diffusion of the interstitial C along the Σ5 (310)[001] symmetric tilt grain boundary in fluorite NiSi2 | GGA-PBEsol (remark: not checked against measurements) | defect segregation energy with respect to bulk NiSi₂ (negative = bound): -2.19 eV
diffusion of the Ni self-interstitial along the coincidence interface of Si-terminated NiSi2(111) with O-terminated α-quartz SiO2(0001), 7:4 coincidence cell, rotation angle 19.1°, SiO₂ strained by 2.4% and 2.4% | RPBE (remark: the same calculation in r2SCAN missed its lab check; an idealized interface) | defect segregation energy with respect to bulk NiSi₂ (negative = bound): -1.41 eV